Simulation summary

compound  symmetry  system  method  calculated HOMO-LUMO energy gap ΔE<sub>HL</sub> [eV]
InGa2As3  P1  neutral Ga interstitial, 36-atom cell  r²SCAN+SOC  0.000
Cu2HgSnTe4  I-42m  P substituting for Hg, 1 in 4  PBEsol  0.000
Th2S3-type titanium(III) oxide  -  -  r²SCAN50+SOC  3.642
stannite Cu<sub>2</sub>GeHgS<sub>4</sub>  -  Se<sub>S</sub> defect, 1 in every 16 substituted  SG4  0.036